Relaxed structures from a DFT study of these cases:
- an N dangling bond (backed by two Ga and one Al) with added F near the interface of Si3N4 on the polar faces of Al0.25Ga0.75N
- an N dangling bond (backed by two Ga and one Al) near the interface of Si3N4 on the polar faces of Al0.25Ga0.75N

They can include metastable forms and reference structures, such as a clean host or a free molecule. Learned potentials proposed many of the starting structures, and made any amorphous part.

A periodic cell (Al20FGa55H20N146Si50), relaxed in r2SCAN:
292
Lattice="11.4786 0 0 -0.4415 11.4701 0 -0.3003 -0.2072 23.7841" pbc="T T T"
N 7.898 10.038 0.287
N 10.204 1.172 0.44
N 0.052 6.599 0.518
N 9.157 4.373 0.677
N 6.063 5.115 0.744
N 6.86 2.165 0.8
N 3.787 2.747 0.84
N 0.727 3.516 0.827
N 2.158 8.897 0.842
N 10.685 9.606 0.791
N 4.196 11.12 0.799
N 1.584 0.411 0.935
N 3.091 5.821 0.94
N 8.363 7.308 0.886
N 5.228 8.084 0.865
F 7.373 11.343 0.992
Ga 8.669 2.501 1.227
Al 9.383 10.902 1.195
Al 0.37 1.685 1.343
Ga 10.122 7.804 1.305
Ga 5.598 3.367 1.433
Ga 10.927 4.862 1.387
Ga 7.847 5.605 1.419
Al 4.745 6.322 1.432
Ga 1.776 7.057 1.367
Ga 7.051 8.527 1.364
Al 0.884 10.172 1.428
Ga 6.137 0.621 1.496
Ga 3.256 0.951 1.457
Ga 2.533 4.127 1.451
Ga 3.91 9.347 1.515
N 9.209 10.919 3.12
N 8.755 2.514 3.235
N 0.33 1.764 3.26
N 10.942 4.852 3.3
N 10.116 7.85 3.286
N 6.929 8.671 3.312
N 0.86 10.093 3.332
N 6.456 0.259 3.352
N 3.454 0.988 3.393
N 5.611 3.372 3.385
N 2.543 4.081 3.401
N 7.799 5.545 3.367
N 4.809 6.367 3.357
N 1.721 7.127 3.365
N 3.877 9.347 3.428
Ga 1.65 0.46 3.933
Ga 10.062 1.232 3.894
Ga 6.966 2.065 3.94
Ga 9.176 4.298 3.938
Al 3.028 5.852 3.919
Ga 8.316 7.37 3.889
Ga 10.532 9.649 3.9
Ga 7.424 10.461 3.879
Ga 3.862 2.787 4.006
Ga 0.774 3.53 3.962
Al 6.068 5.099 3.982
Ga -0.046 6.614 3.986
Al 5.219 8.116 3.975
Al 2.122 8.863 4.002
Ga 4.293 11.163 4.056
N 2.987 5.861 5.846
N 1.675 0.473 5.896
N 10.074 1.233 5.857
N 6.965 1.981 5.898
N 3.873 2.768 5.941
N 0.757 3.554 5.917
N 9.237 4.311 5.891
N 6.087 5.067 5.864
N -0.044 6.567 5.939
N 8.314 7.385 5.855
N 5.189 8.154 5.862
N 2.151 8.863 5.9
N 10.518 9.669 5.857
N 7.401 10.48 5.852
N 4.346 11.148 5.991
Al 6.534 0.229 6.514
Ga 0.359 1.748 6.548
Ga 8.748 2.512 6.499
Ga 5.65 3.284 6.537
Ga 2.549 4.071 6.527
Al 10.965 4.813 6.518
Ga 7.862 5.585 6.474
Ga 4.762 6.348 6.511
Al 1.706 7.106 6.492
Ga 10.09 7.886 6.501
Ga 6.972 8.666 6.474
Al 3.884 9.376 6.519
Ga 0.812 10.154 6.544
Ga 9.187 10.927 6.514
Ga 3.431 0.982 6.574
N 6.529 0.224 8.42
N 8.748 2.511 8.443
N 10.981 4.8 8.415
N 7.819 5.57 8.417
N 1.717 7.105 8.381
N 6.938 8.64 8.425
N 3.916 9.338 8.409
N 3.411 1.011 8.531
N 0.403 1.709 8.521
N 5.621 3.297 8.493
N 2.6 4.019 8.487
N 4.818 6.332 8.472
N 10.093 7.921 8.451
N 0.835 10.199 8.517
N 9.198 10.924 8.471
Ga 9.186 4.323 9.021
Al 6.1 5.048 9.046
Ga -0.052 6.615 9.019
Ga 8.306 7.373 9.006
Al 5.219 8.103 9.027
Ga 10.074 1.242 9.102
Ga 6.972 2.006 9.086
Al 3.889 2.768 9.106
Ga 0.83 3.526 9.131
Ga 3.014 5.827 9.092
Ga 2.146 8.867 9.11
Ga 7.418 10.418 9.077
Ga 4.304 11.143 9.065
Al 1.705 0.461 9.166
Ga 10.545 9.7 9.177
N 9.186 4.32 10.947
N 6.124 5.011 10.943
N -0.024 6.652 10.945
N 8.338 7.389 10.918
N 5.211 8.096 10.915
N 10.061 1.3 11.047
N 3.898 2.771 11.004
N 2.964 5.85 11.041
N 7.426 10.417 11.04
N 4.263 11.056 11.007
N 1.68 0.459 11.09
N 7.034 1.984 11.059
N 0.814 3.501 11.132
N 2.178 8.813 11.079
N 10.551 9.759 11.202
Ga 10.961 4.874 11.519
Ga 6.463 0.172 11.599
Al 8.78 2.584 11.575
Ga 5.667 3.234 11.629
Ga 7.856 5.63 11.586
Ga 4.782 6.283 11.565
Ga 10.091 7.907 11.606
Ga 6.982 8.604 11.569
Al 3.927 9.274 11.611
Ga 3.47 0.973 11.711
Al 0.345 1.711 11.651
Al 1.666 7.078 11.674
Ga 2.603 4.065 11.785
Ga 9.126 11.029 11.754
Ga 0.939 10.121 11.866
H 0.219 1.505 13.228
H 3.706 1.116 13.287
N 6.105 0.005 13.435
N 8.939 2.945 13.384
N 10.792 5.203 13.447
N 8.076 5.779 13.505
N 5.017 6.12 13.465
N 1.397 7.149 13.547
N 9.991 7.822 13.504
N 6.984 8.297 13.459
N 4.063 8.696 13.564
N 5.588 3.14 13.727
N 2.97 4.277 13.657
N 9.026 -0.009 13.805
N 1.577 9.825 13.815
H 6.564 3.387 13.934
H -0.014 4.536 13.861
Si 9.148 4.568 13.933
Si 8.394 7.426 14.024
H 4.258 9.632 13.959
Si -0.212 6.841 14.114
Si 5.498 7.63 14.062
Si 4.572 4.658 14.214
H 0.46 2.647 14.282
Si 2.388 8.338 14.321
H 9.33 10.969 14.352
Si 5.624 1.34 14.466
Si 6.966 11.171 14.504
Si 8.847 1.716 14.563
N 0.566 3.388 14.989
Si 2.189 3.892 15.117
Si 0.899 10.595 15.11
N 7.275 1.38 15.16
N 1.532 0.797 15.375
N 10.673 10.639 15.533
N 9.214 4.316 15.599
N 3.386 2.728 15.705
N 8.464 7.865 15.739
N 4.677 0.458 15.786
N 10.108 1.831 15.761
N 5.702 7.666 15.776
N 6.606 10.183 15.828
N 4.726 4.829 15.947
N -0.375 6.784 15.866
Si 10.632 3.451 16.013
N 2.815 8.038 16.012
Si -0.093 0.798 16.137
Si 3.035 1.166 16.138
H 9.068 5.112 16.206
N 1.967 5.244 16.247
Si 7.043 8.598 16.356
N 1.285 10.01 16.75
Si 4.558 3.334 16.837
Si 9.818 7.577 16.752
Si 4.377 7.927 16.762
Si 5.284 10.861 16.817
H 6.452 2.059 16.96
Si 0.513 5.74 16.998
Si 3.459 5.384 17.058
Si -0.365 10.188 17.153
N 4.243 9.572 17.399
N 11.087 4.192 17.459
Si 2.51 9.16 17.458
N 5.71 2.357 17.599
H 6.827 6.009 17.633
N 2.603 1.332 17.783
N 10.311 8.901 17.802
N -0.136 0.304 17.862
N 9.41 6.417 17.935
N 4.069 6.692 17.962
N 6.847 0.099 18.106
N 3.51 3.991 18.053
N 7.066 8.774 18.084
H 2.025 0.607 18.179
H 8.782 2.109 18.439
N 0.618 6.735 18.436
Si 7.929 5.955 18.603
Si 2.705 2.708 18.787
Si 10.07 3.864 18.896
Si 7.356 10.348 18.869
Si 5.885 1.27 19.044
N 9.646 2.183 18.974
N 8.363 4.403 19.178
Si 10.583 6.489 19.215
N 2.105 8.838 19.195
Si 10.373 0.668 19.281
N 8.994 10.657 19.372
Si 10.107 9.28 19.501
Si 4.285 6.258 19.682
Si 6.516 8.118 19.652
N 1.355 3.013 19.831
Si 1.616 7.253 19.791
N 4.996 -0.115 19.87
N 3.892 2.243 19.928
N 10.953 4.95 19.915
N 5.434 4.867 20.01
N 2.575 5.844 20.126
N 7.492 6.79 20.075
N 9.891 7.744 20.17
N 4.901 7.896 20.172
N 6.438 2.448 20.265
Si 7.12 4.035 20.29
N 2.143 0.305 20.352
N 6.707 9.707 20.355
Si 1.705 10.048 20.442
Si 1.151 4.635 20.46
N -0.039 9.867 20.473
Si 4.917 3.339 20.626
Si 3.775 0.706 20.662
Si 4.797 9.703 20.728
Si 1.132 1.582 20.902
N 10.997 0.939 20.985
H -0.397 10.697 20.968
Si 8.711 7.196 21.269
H 7.755 0.773 21.392
N 0.707 7.34 21.405
H 0.168 8.206 21.373
N 3.09 9.857 21.56
N 8.385 0.247 22.006
N 7.34 4.33 22.03
N 0.795 4.798 22.171
N 9.581 5.948 22.179
N 8.131 8.504 22.227
Si 7.196 10.042 22.164
N 4.044 0.941 22.342
N 4.49 3.645 22.264
H 5.443 6.147 22.335
Si 9.79 1.235 22.384
N 1.657 2.273 22.398
N 10.095 3.013 22.369
N 5.437 10.091 22.359
Si -0.141 6.204 22.492
Si 8.947 4.366 22.695
Si 5.751 4.775 22.778
Si 3.967 10.818 22.831
Si 3.402 2.419 22.902
Si 0.355 3.328 22.884
H 8.124 8.044 23.163
H 4.89 7.93 23.628
H 1.929 8.678 23.604
H 10.425 9.377 23.552

A periodic cell (Al20FGa55H20N146Si50), relaxed in r2SCAN:
292
Lattice="11.4786 0 0 -0.4415 11.4701 0 -0.3003 -0.2072 23.7841" pbc="T T T"
N 10.177 1.206 0.476
N 0.034 6.631 0.532
N 9.169 4.401 0.682
N 6.976 1.968 0.796
N 3.826 2.71 0.841
N 0.745 3.522 0.837
N 6.086 5.023 0.773
N 4.273 11.074 0.784
N 3.087 5.8 0.949
N 8.31 7.37 0.88
N 5.207 8.027 0.905
N 2.106 8.897 0.853
N 10.537 9.69 0.86
N 1.614 0.41 0.952
Ga 8.731 2.496 1.243
Ga 10.075 7.836 1.329
N 7.431 10.407 1.293
Ga 3.333 0.897 1.449
Al 0.389 1.685 1.353
Ga 5.687 3.197 1.409
Ga 10.942 4.874 1.4
Ga 7.851 5.632 1.422
Ga 1.775 7.044 1.381
Al 0.827 10.183 1.443
Al 9.281 10.999 1.414
Ga 6.46 0.301 1.456
Ga 2.571 4.094 1.464
Al 4.751 6.255 1.453
Ga 6.989 8.506 1.506
Ga 3.887 9.319 1.506
N 0.359 1.761 3.275
N 8.79 2.511 3.26
N 10.964 4.846 3.313
N 10.119 7.851 3.313
N 0.869 10.08 3.346
N 9.26 10.952 3.309
N 6.516 0.208 3.399
N 3.487 0.955 3.392
N 5.659 3.32 3.366
N 2.576 4.056 3.411
N 7.822 5.538 3.374
N 4.823 6.328 3.375
N 1.737 7.111 3.379
N 6.938 8.625 3.446
N 3.892 9.32 3.429
Ga 1.68 0.45 3.936
Ga 7 2.021 3.944
Al 3.043 5.829 3.931
Ga 8.337 7.341 3.95
Ga 10.106 1.263 3.977
Ga 3.902 2.754 3.997
Ga 0.804 3.523 3.972
Ga 9.196 4.291 3.951
Al 6.092 5.058 3.976
Ga -0.033 6.609 3.999
Al 5.214 8.08 4.017
Al 2.137 8.852 4.009
Ga 10.564 9.639 3.965
Ga 7.46 10.432 3.986
Ga 4.331 11.139 4.052
N 1.695 0.462 5.907
N 10.102 1.236 5.922
N 6.991 1.958 5.914
N 3.897 2.749 5.939
N 0.778 3.544 5.928
N 9.256 4.3 5.907
N 6.107 5.042 5.865
N 3.001 5.843 5.857
N 8.337 7.362 5.904
N 5.193 8.129 5.898
N 2.167 8.85 5.911
N 10.545 9.65 5.911
N 7.425 10.456 5.935
N -0.027 6.555 5.953
N 4.368 11.128 6
Al 6.549 0.213 6.542
Ga 8.763 2.505 6.528
Ga 5.671 3.261 6.542
Ga 2.572 4.051 6.531
Al 10.985 4.8 6.53
Ga 7.877 5.561 6.494
Ga 4.777 6.319 6.523
Al 1.723 7.093 6.501
Ga 10.112 7.868 6.538
Ga 6.982 8.639 6.507
Al 3.896 9.362 6.535
Ga 3.455 0.965 6.577
Ga 0.391 1.742 6.577
Ga 0.838 10.145 6.567
Ga 9.216 10.917 6.554
N 6.541 0.214 8.445
N 10.997 4.787 8.427
N 7.831 5.553 8.435
N 1.731 7.094 8.391
N 3.928 9.327 8.424
N 3.427 1 8.539
N 0.424 1.699 8.546
N 8.761 2.502 8.469
N 5.635 3.283 8.501
N 2.616 4.005 8.493
N 4.832 6.314 8.483
N 10.11 7.907 8.482
N 6.95 8.623 8.454
N 0.854 10.191 8.539
N 9.217 10.914 8.506
Ga 9.203 4.313 9.036
Ga -0.034 6.601 9.033
Ga 8.319 7.357 9.021
Al 5.229 8.088 9.037
Ga 10.092 1.235 9.12
Ga 6.984 1.996 9.101
Al 3.904 2.756 9.112
Ga 0.847 3.517 9.143
Al 6.113 5.032 9.055
Ga 3.027 5.813 9.097
Ga 2.16 8.854 9.123
Ga 7.433 10.405 9.09
Ga 4.314 11.132 9.075
Al 1.724 0.453 9.184
Ga 10.564 9.69 9.196
N 8.349 7.379 10.931
N 5.218 8.085 10.924
N 3.909 2.762 11.012
N 9.199 4.312 10.96
N 6.135 4.999 10.95
N 2.973 5.839 11.045
N -0.01 6.64 10.957
N 4.269 11.047 11.017
N 1.695 0.453 11.11
N 10.075 1.294 11.065
N 7.045 1.977 11.073
N 0.825 3.494 11.143
N 2.187 8.803 11.089
N 7.437 10.408 11.053
N 10.565 9.752 11.217
Ga 10.972 4.865 11.531
Ga 6.472 0.163 11.598
Al 8.791 2.577 11.585
Ga 5.677 3.228 11.637
Ga 7.866 5.619 11.59
Ga 4.791 6.271 11.563
Ga 10.104 7.898 11.608
Ga 6.99 8.594 11.569
Al 3.936 9.265 11.615
Ga 3.485 0.967 11.721
Al 0.358 1.706 11.665
Al 1.677 7.067 11.681
Ga 2.612 4.056 11.789
Ga 9.137 11.022 11.762
Ga 0.951 10.113 11.874
H 0.23 1.51 13.242
H 3.747 1.127 13.301
N 6.102 0 13.43
N 8.945 2.943 13.392
N 10.799 5.197 13.457
N 8.08 5.769 13.507
N 5.017 6.109 13.461
N 9.999 7.815 13.502
N 6.987 8.284 13.458
N 1.403 7.146 13.554
N 4.067 8.69 13.564
N 5.587 3.14 13.732
N 2.966 4.273 13.663
N 9.028 -0.007 13.809
N 1.586 9.826 13.818
H 6.561 3.388 13.946
H -0.01 4.531 13.874
Si 9.153 4.563 13.939
Si 8.401 7.415 14.012
H 4.268 9.625 13.957
Si -0.206 6.836 14.117
Si 5.498 7.618 14.05
Si 4.569 4.653 14.216
H 0.455 2.649 14.292
Si 2.392 8.338 14.32
H 9.329 10.968 14.358
Si 5.61 1.337 14.451
Si 6.965 11.178 14.493
Si 8.844 1.717 14.57
N 0.563 3.386 15.004
Si 2.185 3.894 15.122
Si 0.907 10.602 15.107
N 7.266 1.381 15.152
N 1.536 0.804 15.374
N 10.68 10.644 15.529
N 9.211 4.316 15.608
N 3.383 2.734 15.712
N 8.471 7.857 15.722
N 4.668 0.459 15.779
N 10.105 1.832 15.768
N 5.698 7.654 15.763
N 6.599 10.176 15.802
N 4.724 4.833 15.949
N -0.373 6.784 15.869
Si 10.627 3.452 16.026
N 2.815 8.041 16.012
Si -0.09 0.805 16.132
Si 3.032 1.173 16.144
H 9.062 5.114 16.21
N 1.963 5.25 16.249
Si 7.043 8.588 16.309
Si 9.817 7.577 16.745
N 1.295 10.022 16.749
Si 4.553 3.341 16.842
Si 4.378 7.926 16.754
Si 5.277 10.861 16.789
H 6.439 2.062 16.935
Si 0.512 5.746 17.003
Si 3.457 5.391 17.055
Si -0.356 10.195 17.148
N 4.251 9.572 17.394
N 11.086 4.204 17.467
Si 2.515 9.163 17.453
N 5.71 2.363 17.59
H 6.819 6.022 17.654
N 2.599 1.349 17.79
N 10.321 8.903 17.788
N -0.133 0.312 17.858
N 9.405 6.427 17.938
N 4.067 6.698 17.958
N 7.084 8.765 18.026
N 6.859 0.113 18.053
N 3.506 4.002 18.057
H 2.031 0.618 18.191
N 0.614 6.743 18.442
H 8.74 2.135 18.526
Si 7.928 5.968 18.617
Si 2.683 2.729 18.791
Si 7.381 10.357 18.763
Si 10.071 3.878 18.901
Si 5.916 1.272 19.018
N 9.653 2.2 18.97
N 8.359 4.416 19.192
Si 10.576 6.503 19.22
N 2.111 8.846 19.191
Si 10.37 0.679 19.271
N 9.001 10.656 19.341
Si 10.12 9.288 19.482
Si 6.504 8.126 19.585
Si 4.278 6.269 19.678
N 4.982 -0.08 19.821
N 1.316 3.028 19.825
Si 1.611 7.264 19.794
N 10.938 4.97 19.927
N 3.832 2.29 19.969
N 5.429 4.893 20.017
N 2.571 5.858 20.131
N 7.487 6.83 20.078
N 4.898 7.92 20.137
N 6.408 2.468 20.247
N 9.888 7.765 20.166
N 6.678 9.739 20.215
Si 7.113 4.042 20.296
N 2.146 0.314 20.358
Si 1.712 10.059 20.434
Si 1.134 4.651 20.469
N -0.031 9.879 20.454
Si 4.899 3.365 20.621
Si 3.777 0.735 20.651
Si 4.761 9.721 20.666
Si 1.14 1.597 20.905
N 11.007 0.942 20.983
H -0.39 10.702 20.957
Si 8.695 7.266 21.276
N 0.703 7.363 21.408
H 0.165 8.229 21.371
N 3.114 9.864 21.538
N 8.376 0.41 21.733
Si 7.191 10.166 21.841
H 7.555 1.009 21.898
N 7.348 4.321 22.035
N 8.144 8.678 22.144
N 0.785 4.827 22.182
N 9.559 6.005 22.191
N 4.061 0.938 22.332
Si 9.8 1.293 22.316
N 4.508 3.642 22.273
N 5.489 10.15 22.26
N 1.669 2.293 22.397
N 10.113 3.049 22.366
H 5.463 6.134 22.39
Si -0.152 6.237 22.505
Si 8.951 4.401 22.702
Si 5.764 4.752 22.809
Si 4.013 10.822 22.819
Si 3.42 2.411 22.906
Si 0.375 3.352 22.898
H 8.138 8.381 23.126
H 1.88 8.676 23.616
H 10.25 9.514 23.621
F 7.659 10.59 23.594
H 4.933 7.865 23.668

A periodic cell (Al20FGa55H20N146Si50, charge -1, net moment 1 μB), relaxed in r2SCAN:
292
Lattice="11.4786 0 0 -0.4415 11.4701 0 -0.3003 -0.2072 23.7841" pbc="T T T"
N 0.023 6.621 0.535
N 7.5 10.399 0.599
N 10.081 1.258 0.696
N 9.145 4.398 0.702
N 6.938 1.998 0.821
N 3.787 2.723 0.835
N 6.055 5.021 0.769
N 2.084 8.912 0.84
N 4.231 11.087 0.792
N 0.732 3.523 0.851
N 5.202 8.047 0.891
N 10.526 9.664 0.873
N 3.076 5.813 0.962
N 8.29 7.364 0.961
N 1.596 0.459 1.134
Ga 6.599 0.216 1.26
Ga 8.69 2.496 1.27
Ga 10.06 7.824 1.333
Al 9.17 10.971 1.304
Al 0.258 1.756 1.436
Ga 5.657 3.2 1.411
Ga 10.913 4.875 1.398
Ga 7.82 5.627 1.422
Al 4.749 6.277 1.442
Ga 1.754 7.046 1.373
Ga 7.012 8.663 1.397
Ga 3.418 0.935 1.49
Ga 2.541 4.108 1.462
Ga 3.88 9.323 1.494
Al 0.772 10.122 1.457
N 9.176 10.92 3.236
N 6.515 0.185 3.28
N 0.342 1.751 3.325
N 8.75 2.524 3.297
N 10.939 4.843 3.319
N 10.104 7.845 3.32
N 0.838 10.103 3.342
N 3.458 0.961 3.411
N 5.619 3.321 3.371
N 2.547 4.063 3.415
N 7.791 5.53 3.38
N 4.802 6.331 3.37
N 1.711 7.121 3.376
N 6.907 8.644 3.376
N 3.863 9.322 3.418
Ga 10.041 1.23 3.94
Ga 6.961 1.993 3.893
Al 3.024 5.84 3.919
Ga 8.29 7.355 3.892
Ga 10.499 9.646 3.933
Ga 7.411 10.421 3.948
Ga 1.662 0.453 3.981
Ga 3.875 2.773 4.006
Ga 0.779 3.536 3.987
Ga 9.163 4.293 3.96
Al 6.066 5.057 3.972
Ga -0.058 6.608 3.999
Al 5.207 8.087 3.98
Al 2.117 8.858 4.003
Ga 4.351 11.137 4.003
N 1.675 0.461 5.927
N 10.074 1.226 5.9
N 6.956 1.949 5.889
N 3.869 2.752 5.944
N 0.754 3.547 5.938
N 9.233 4.305 5.917
N 6.08 5.043 5.863
N 2.977 5.847 5.852
N 8.307 7.369 5.874
N 5.173 8.133 5.873
N 2.142 8.856 5.902
N 10.517 9.658 5.887
N 7.396 10.458 5.913
N -0.049 6.557 5.955
N 4.353 11.133 5.966
Al 6.528 0.212 6.528
Ga 8.731 2.501 6.5
Ga 5.653 3.258 6.529
Ga 2.549 4.058 6.533
Al 10.958 4.805 6.533
Ga 7.852 5.573 6.479
Ga 4.756 6.326 6.51
Al 1.7 7.096 6.496
Ga 10.079 7.871 6.513
Ga 6.96 8.642 6.487
Al 3.88 9.368 6.512
Ga 9.183 10.916 6.54
Ga 3.444 0.962 6.572
Ga 0.356 1.742 6.57
Ga 0.807 10.139 6.564
N 6.518 0.215 8.434
N 10.976 4.793 8.429
N 7.808 5.561 8.425
N 1.711 7.098 8.386
N 6.929 8.627 8.441
N 3.909 9.333 8.407
N 3.409 1 8.534
N 0.4 1.703 8.539
N 8.737 2.503 8.451
N 5.615 3.286 8.492
N 2.596 4.009 8.494
N 4.811 6.321 8.475
N 10.086 7.912 8.466
N 0.83 10.19 8.533
N 9.194 10.915 8.495
Ga 9.178 4.316 9.023
Al 6.092 5.037 9.048
Ga -0.058 6.609 9.028
Ga 8.297 7.362 9.014
Al 5.209 8.094 9.028
Ga 10.066 1.237 9.11
Ga 6.962 1.997 9.091
Al 3.885 2.758 9.108
Ga 0.826 3.521 9.141
Ga 3.009 5.819 9.095
Ga 2.143 8.857 9.115
Ga 7.409 10.407 9.083
Ga 4.297 11.133 9.074
Al 1.702 0.454 9.174
Ga 10.539 9.69 9.192
N 9.179 4.319 10.948
N 6.117 5.004 10.945
N 8.332 7.384 10.925
N 5.202 8.093 10.916
N 3.891 2.765 11.007
N 2.957 5.846 11.043
N -0.03 6.648 10.953
N 7.417 10.413 11.046
N 4.253 11.05 11.015
N 1.672 0.454 11.096
N 10.053 1.298 11.054
N 7.025 1.98 11.062
N 0.808 3.499 11.14
N 2.174 8.804 11.081
N 10.545 9.754 11.213
Ga 10.952 4.871 11.527
Ga 6.455 0.168 11.605
Al 8.77 2.585 11.572
Ga 5.658 3.23 11.633
Ga 7.848 5.626 11.592
Ga 4.777 6.281 11.565
Ga 10.084 7.902 11.615
Ga 6.974 8.599 11.571
Al 3.92 9.268 11.617
Ga 3.46 0.968 11.72
Al 0.337 1.709 11.655
Al 1.659 7.072 11.681
Ga 2.598 4.062 11.791
Ga 9.117 11.027 11.762
Ga 0.937 10.114 11.869
H 0.209 1.516 13.231
H 3.68 1.114 13.29
N 6.099 0.013 13.44
N 8.919 2.954 13.375
N 10.782 5.203 13.454
N 8.067 5.781 13.51
N 5.017 6.127 13.459
N 9.983 7.821 13.51
N 6.98 8.3 13.46
N 1.387 7.146 13.554
N 4.062 8.694 13.564
N 5.585 3.145 13.727
N 2.964 4.293 13.659
N 9.018 -0.009 13.797
N 1.592 9.821 13.799
H 6.561 3.395 13.927
H -0.022 4.539 13.869
Si 9.136 4.569 13.938
Si 8.386 7.428 14.033
H 4.251 9.631 13.961
Si -0.221 6.843 14.127
Si 5.496 7.635 14.066
Si 4.569 4.669 14.211
H 0.468 2.668 14.285
Si 2.387 8.334 14.323
H 9.331 10.974 14.343
Si 5.629 1.348 14.476
Si 8.844 1.721 14.548
Si 6.962 11.173 14.508
N 0.572 3.404 14.997
Si 2.191 3.914 15.127
Si 0.913 10.598 15.089
N 7.279 1.386 15.158
N 1.549 0.802 15.338
N 10.684 10.639 15.477
N 9.203 4.314 15.604
N 10.122 1.843 15.71
N 3.394 2.751 15.7
N 8.452 7.864 15.744
N 4.676 0.476 15.785
N 5.695 7.677 15.777
N 6.601 10.189 15.831
N 4.729 4.854 15.937
N -0.387 6.791 15.876
Si 10.63 3.459 16.017
N 2.81 8.039 16.011
Si -0.087 0.802 16.08
Si 3.035 1.187 16.125
H 9.05 5.11 16.21
N 1.965 5.259 16.265
Si 7.036 8.605 16.369
N 1.274 10.014 16.728
Si 4.578 3.357 16.826
Si 9.803 7.584 16.766
Si 4.372 7.941 16.769
Si 5.28 10.876 16.826
H 6.47 2.073 16.962
Si 0.505 5.756 17.015
Si 3.467 5.403 17.061
Si -0.383 10.201 17.117
N 4.227 9.588 17.388
N 11.08 4.223 17.453
Si 2.497 9.172 17.453
N 5.727 2.387 17.589
H 6.805 6.049 17.691
N -0.149 0.327 17.782
N 2.582 1.368 17.76
N 10.295 8.921 17.786
N 3.544 4.012 18.049
N 9.392 6.441 17.965
N 4.069 6.707 17.967
N 6.811 0.115 18.104
N 7.052 8.781 18.089
H 1.999 0.648 18.162
H 8.72 2.185 18.226
N 0.593 6.751 18.455
Si 7.91 6 18.658
N 9.57 2.225 18.781
Si 2.745 2.729 18.776
Si 10.035 3.892 18.873
Si 7.325 10.37 18.887
Si 5.848 1.294 19.053
Si 10.329 0.741 19.164
N 8.35 4.446 19.21
N 2.093 8.854 19.181
Si 10.56 6.513 19.256
N 8.971 10.705 19.31
Si 10.074 9.325 19.485
Si 4.283 6.28 19.697
Si 6.505 8.148 19.673
N 1.443 3.075 19.84
Si 1.603 7.278 19.794
N 4.989 -0.123 19.873
N 3.961 2.211 19.872
N 10.941 4.949 19.919
N 5.427 4.88 20.033
N 2.567 5.877 20.134
N 7.476 6.829 20.129
N 9.858 7.793 20.195
N 4.886 7.906 20.178
N 2.139 0.334 20.316
N 6.447 2.457 20.273
Si 7.123 4.039 20.315
N 6.687 9.723 20.364
N -0.056 9.916 20.414
Si 1.682 10.076 20.415
Si 1.155 4.665 20.469
Si 4.923 3.34 20.626
Si 3.766 0.692 20.657
N 10.969 1.103 20.732
Si 4.821 9.722 20.721
Si 1.101 1.616 20.82
H -0.41 10.757 20.885
Si 8.681 7.263 21.331
N 0.678 7.352 21.406
H 0.132 8.213 21.374
H 7.792 0.798 21.55
N 3.053 9.869 21.546
N 8.44 0.207 22.076
N 7.339 4.308 22.055
N 0.781 4.799 22.186
N 9.559 5.954 22.194
N 4.011 0.927 22.341
N 4.466 3.623 22.259
N 8.111 8.567 22.332
Si 9.925 1.064 22.437
N 1.615 2.232 22.395
N 10.126 2.944 22.44
H 5.435 6.115 22.386
N 5.399 10.092 22.357
Si 7.164 10.1 22.398
Si -0.167 6.207 22.503
Si 8.954 4.327 22.718
F 11.054 -0.118 22.791
Si 5.745 4.736 22.803
Si 3.926 10.796 22.829
Si 3.374 2.399 22.896
Si 0.338 3.316 22.896
H 8.106 8.11 23.264
H 1.853 8.678 23.602
H 10.233 9.475 23.635
H 4.892 7.893 23.653
